compound  symmetry  functional  result
La4CoAg  C2/c, no. 15  r2SCAN  μ_0M_s 0.045 T; degree of spin polarisation at the Fermi energy 1 %
Ti10BSb6  P-31m, no. 162  r2SCAN  magnitude of C_Q(Sb) 184 MHz; max. NQR freq. (Sb) 49.8 MHz
Zr6Ru5Ir  Immm, no. 71  r2SCAN  Zr 4d projected DOS at the Fermi level (states/eV per Zr atom) 0.30; Ru 4d projected DOS at the Fermi level (states/eV per Ru atom) 0.41; Ir 5d projected DOS at the Fermi level (states/eV per Ir atom) 0.51
Ti3Nb3Sb2  Pmm2, no. 25  r2SCAN  free-carrier plasma frequency 2.79 eV; √⟨v_F²⟩ 2.14 ×10⁵ m/s; product of resistivity and mean free path 15.0 ×10⁻¹⁶ Ω m²; minimum unscreened plasma frequency 2.67 eV; max. plasma freq. 2.93 eV; best-axis ρλ 14.2 ×10⁻¹⁶ Ω m²